{"formula": "[Rh(NH3)5(H2O)]3+ (solvent: water)", "case": "six-coordinate octahedral, total spin 0", "xc": "B3LYP-D4/C-PCM with no outer waters", "r_min(Rh–NH3) [Å]": 2.041, "r_max(Rh–NH3) [Å]": 2.086, "Rh–OH2 bond length [Å]": 2.119}